At the PBEsol on HSE06 geometries level, Nb on Sn's site next to Zn on Sn's site in rutile SnO2 (P42/mnm) (charge +1, spin 1, about C1 symmetry) (remark: not a gapped ground state in this method) shows a net spin on all the Nb atoms of 0.00 electrons, a net spin on all the O atoms of 2.04 electrons, a net spin on all the Sn atoms of -0.05 electrons and a net spin on all the Zn atoms of 0.01 electrons.
According to r2SCAN on HSE06 geometries, Nb on Zr's site next to a vacancy of O in monoclinic ZrO2 (P21/c) (charge 0, spin 1/2, on the O site with 4 Zr at a mean 2.21 Å, about C1 symmetry) has a net spin on all the Nb atoms of 0.74 electrons, a net spin on all the O atoms of 0.19 electrons and a net spin on all the Zr atoms of 0.07 electrons.